{"formula": "zinc-blende AlSb", "case": "Mn_i", "xc": "r2SCAN+rVV10 with HSE06 band edges", "remark": "a lower state may be missing; the guest may have taken a host atom's site; a further charge may be stable", "lowest stable charge [e]": -1}
{"formula": "SiO2(101) (α-cristobalite, 4.9 single silanols/nm²)", "case": "reaction O-Ta(OEt)4* + H2O → O-Ta(OH)(OEt)3* + EtOH (co-reactant's ligand exchange; following O-H* + Ta(OEt)5 → O-Ta(OEt)4* + EtOH; the grafted Ta is bonded to one O and one OH of the surface), calculated in a cell of 1.63 square nanometers", "xc": "r2SCAN+rVV10", "zero-point correction to the activation barrier (from the adsorbed state) [eV]": -0.08, "zero-point correction to the transition-state energy (relative to the separated reactants) [eV]": 0.03, "zero-point correction to the adsorption energy before reaction [eV]": 0.11, "zero-point correction to the reaction energy (from the separated reactants to the separated products) [eV]": 0.03}